Calculated properties

Formula; Symmetry; Case; Method; Remark; log10 ceq (per lattice site) at 400 °C, stoichiometric composition; log10 ceq (per lattice site) at 400 °C, Si-rich by 0.2 at.%; log10 ceq (per lattice site) at 400 °C, Ti-rich by 0.2 at.%
titanium disilicide (TiSi2); Cmcm; point defect Ti_i, lowest-energy non-dumbbell interstitial found, in an open site; PBEsol + dilute-defect thermodynamics with r²SCAN vibrations; not checked against measurements; -39.2; -44.6; -30.7